DFT results

At the r2SCAN+SOC level, a neutral Ga vacancy in Sr4Zn3Ga (Pmm2) (32-atom cell) shows a density of states within about 0.4 eV of the Fermi level of 0.784 states/eV per atom. According to HSE06 hybrid DFT, NiPtBi2O8 (P2/m) has a density of states within about 0.4 eV of the Fermi level of 0.015 states/eV per atom and a largest spin moment on one atom of 1.711 μB. At the HSE06+D3(BJ) level, TaTe₅ (Cmcm) shows a density of states within about 0.4 eV of the Fermi level of 0.391 states/eV per atom. According to HISS, the point defect Ni_Au (next to 6 Au and 6 Pd) in Au₇Pd₂ (P-31m) (on 1 of 21 sublattice sites) has a density of states within about 0.4 eV of the Fermi level of 0.291 states/eV per atom. According to HSE06 hybrid DFT, BiInMg₁₄ (P-6m2) has a density of states within about 0.4 eV of the Fermi level of 0.364 states/eV per atom. According to r2SCAN+SOC, SnPd₂P (Pnma) has a density of states within about 0.4 eV of the Fermi level of 0.287 states/eV per atom. According to r2SCAN meta-GGA, the point defect Sb_Sn (site 2 of 2) in Sn₃Pd₁₂Nb (P4/mmm) (on 1 of 6 sublattice sites) has a density of states within about 0.4 eV of the Fermi level of 0.394 states/eV per atom. At the HSE06 hybrid DFT level, the point defect Sn_Al (8-fold site) in Al₃Rh₂Nb (P4/mmm) (on 1 of 12 sublattice sites) shows a density of states within about 0.4 eV of the Fermi level of 0.332 states/eV per atom. According to r2SCAN meta-GGA, Ir substituting for Co in TlCoF6 (R-3) (1 in 4) (remark: doubtful: the cells may differ in a second way, such as a distortion that only some of them made, so their differences needn't come from the stated change) has a density of states within about 0.4 eV of the Fermi level of 0.189 states/eV per atom and a spin polarisation near the Fermi level of -98.16 %. According to rMS-RPBEl, NbCu2 (P6/mmm) (remark: doubtful) has a density of states within about 0.4 eV of the Fermi level of 0.311 states/eV per atom. At the r2SCAN+SOC level, Sr₂CuO₂Cl₂ (strontium copper oxychloride) (I4/mmm) shows a density of states within about 0.4 eV of the Fermi level of 0.126 states/eV per atom. According to DFT (PBEsol), the neutral point defect V_Sr (next to 6 Cu, 1 Ga and 6 Sr) in GaCu₃Sr₄ (Pmm2) (periodic cell with 32 atoms) has a density of states within about 0.4 eV of the Fermi level of 0.651 states/eV per atom. According to r2SCAN meta-GGA, the neutral point defect V_Co (site 3 of 13) in PdCo₁₃ (Cm) (periodic cell with 42 atoms) has a density of states within about 0.4 eV of the Fermi level of 0.844 states/eV per atom, a spin polarisation near the Fermi level of -69.12 %, a net spin moment of the cell of 69.96 μB and a largest spin moment on one atom of 1.979 μB. According to SOGGA, NiPt₂Mg₈ (C2/m) has a density of states within about 0.4 eV of the Fermi level of 0.390 states/eV per atom. According to r2SCAN+SOC, Hf6Al2N (Fm-3m) has a density of states within about 0.4 eV of the Fermi level of 0.747 states/eV per atom. At the vdW-DF-cx level, WTa₂ZrC₄ (I-4m2) shows a density of states within about 0.4 eV of the Fermi level of 0.370 states/eV per atom. According to BEEF-vdW, Ag₂La₃ (Fmmm) has a density of states within about 0.4 eV of the Fermi level of 1.340 states/eV per atom. According to MGGAC, Pd₃Ca₂Sb₂ (C2/m) has a density of states within about 0.4 eV of the Fermi level of 0.377 states/eV per atom. At the DFT (PBEsol) level, the point defect Ca_V in A15 V₃Ge (on 1 of 24 sublattice sites) shows a density of states within about 0.4 eV of the Fermi level of 1.158 states/eV per atom. At the WC level, Zn₃Cu₄ (I4/mmm) shows a density of states within about 0.4 eV of the Fermi level of 0.259 states/eV per atom. At the HSE06 hybrid DFT level, the point defect W_Sc (15-fold site) in Sc₅Si₃ (P6₃/mcm) (on 1 of 30 sublattice sites) shows a density of states within about 0.4 eV of the Fermi level of 0.430 states/eV per atom. According to HSE06 hybrid DFT, a neutral Sr vacancy in SrY3Zn4 (P4/mmm) (32-atom cell) has a density of states within about 0.4 eV of the Fermi level of 0.611 states/eV per atom. According to rev-vdW-DF2, Pt₂TaSSe₅ (P3m1) has a density of states within about 0.4 eV of the Fermi level of 0.281 states/eV per atom. According to r2SCAN+SOC, Ir₃TaLa₂Si₄ (P-4m2) has a density of states within about 0.4 eV of the Fermi level of 0.530 states/eV per atom.